{"compound": "a-InGaO (In:Ga = 1:5)", "system": "Ga atom (bonded to 5 O; 3.71 Å from the defect) at an O vacancy holding one H (charge -1; as H on metal; the missing O was bonded to 3 Ga; nearest metals Ga at 2.0 Å, Ga at 2.2 Å, Ga at 2.2 Å, Ga at 3.4 Å and In at 3.5 Å)", "method": "r²SCAN", "remark": "not checked against measurements; a learned potential made the glass; it may ionize in a larger cell; metals trap two of the electrons, and in HSE06 such forms are almost never as stable as charge +1; without the cell's charged background, about 0.2 eV higher per unit of positive charge; with the core hole its sign may differ", "initial-state chemical shift of the Ga 1s binding energy from its mean in the defect-free film [eV]": -0.43, "change in the atom's initial-state Ga 1s binding energy on introducing the defect [eV]": -0.11}
{"compound": "InGaZnO4 (amorphous, low density, 4.75 g/cm³)", "system": "Ga atom (bonded to 5 O; 3.46 Å from the defect) at an O vacancy (charge +2; the missing O was bonded to 1 In, 1 Ga and 2 Zn; nearest metals Zn at 1.9 Å, Ga at 2.2 Å, In at 2.6 Å, Zn at 2.7 Å and Zn at 3.0 Å)", "method": "r²SCAN", "remark": "not checked against measurements; a learned potential made the glass; includes a lasting rearrangement of the glass; without the cell's charged background, about 0.2 eV higher per unit of positive charge; with the core hole its sign may differ", "initial-state chemical shift of the Ga 1s binding energy from its mean in the defect-free film [eV]": -0.12, "change in the atom's initial-state Ga 1s binding energy on introducing the defect [eV]": -0.01}